DFT results

NiIn3 (space group P42/mnm)
functional: RPBE
remark: on (111)
potential of zero charge (RPBE): -0.86 V
EDL capacitance calculated with the RPBE functional: 20.0 μF/cm²

rhombohedral LiSrCo25Ni15Al4B12 (space group R3m)
functional: RPBE
remark: on (0001)
potential of zero charge (RPBE): -1.10 V
EDL capacitance calculated with the RPBE functional: 14.2 μF/cm²

AgBi2Te4 (space group R-3m)
functional: RPBE
remark: on (0001)
potential of zero charge (RPBE): 0.30 V
EDL capacitance calculated with the RPBE functional: 16.2 μF/cm²

hexagonal BaPt5 (space group P6/mmm)
functional: RPBE
remark: on (30−31)
potential of zero charge (RPBE): -0.95 V
EDL capacitance calculated with the RPBE functional: 14.5 μF/cm²

Co9Ge (space group P21/m)
functional: RPBE
remark: on (001)
potential of zero charge (RPBE): -0.45 V
EDL capacitance calculated with the RPBE functional: 16.8 μF/cm²

Nb3SeS4 (space group P-6m2)
functional: RPBE
remark: on (0001)
potential of zero charge (RPBE): 1.09 V
EDL capacitance calculated with the RPBE functional: 10.8 μF/cm²

tetragonal CoZn (space group P4/mmm)
functional: RPBE
remark: on (101)
potential of zero charge (RPBE): -0.21 V
EDL capacitance calculated with the RPBE functional: 16.5 μF/cm²

trigonal In3Se4S (space group P3m1)
functional: RPBE
remark: on (0001)
potential of zero charge (RPBE): 1.44 V
EDL capacitance calculated with the RPBE functional: 13.4 μF/cm²

rhombohedral LiNdCo26Ni14InAl3B12 (space group R3m)
functional: RPBE
remark: on (0001)
potential of zero charge (RPBE): -1.04 V
EDL capacitance calculated with the RPBE functional: 15.0 μF/cm²

trigonal Pd2S (space group P-3m1), face: (0 0 1)
functional: RPBE
remark: on (0001)
potential of zero charge (RPBE): 0.47 V
EDL capacitance calculated with the RPBE functional: 13.1 μF/cm²

Au7Al4S10 (space group Ibam)
functional: RPBE
remark: on (010)
potential of zero charge (RPBE): 0.40 V
EDL capacitance calculated with the RPBE functional: 11.1 μF/cm²

vulcanite CuTe
functional: RPBE
remark: on (001)
potential of zero charge (RPBE): -0.16 V
EDL capacitance calculated with the RPBE functional: 13.5 μF/cm²

trigonal Ni8O7 (space group P-3m1)
functional: RPBE
remark: on (0001)
potential of zero charge (RPBE): 0.42 V
EDL capacitance calculated with the RPBE functional: 21.2 μF/cm²

orthorhombic Ir3Sb2Te9 (space group Cmcm)
functional: RPBE
remark: on (010)
potential of zero charge (RPBE): -0.71 V
EDL capacitance calculated with the RPBE functional: 14.6 μF/cm²

trigonal PdPt2Ag12Au21 (space group P-3m1)
functional: RPBE
remark: on (0001)
potential of zero charge (RPBE): 0.43 V
EDL capacitance calculated with the RPBE functional: 13.0 μF/cm²

monoclinic Au6AlSe2 (space group P21/m)
functional: RPBE
remark: on (001)
potential of zero charge (RPBE): 1.11 V
EDL capacitance calculated with the RPBE functional: 14.4 μF/cm²

B20 CoGe (space group P213)
functional: RPBE
remark: on (110)
potential of zero charge (RPBE): -0.01 V
EDL capacitance calculated with the RPBE functional: 13.7 μF/cm²

orthorhombic AgPdO2 (space group Pmmm)
functional: RPBE
remark: on (101)
potential of zero charge (RPBE): 0.67 V
EDL capacitance calculated with the RPBE functional: 13.0 μF/cm²

rhombohedral PtTe2 (space group R-3m)
functional: RPBE
remark: on (0001)
potential of zero charge (RPBE): -0.51 V
EDL capacitance calculated with the RPBE functional: 12.0 μF/cm²

rhombohedral AgSc2Te4 (space group R-3m)
functional: RPBE
remark: on (0001)
potential of zero charge (RPBE): 0.89 V
EDL capacitance calculated with the RPBE functional: 13.0 μF/cm²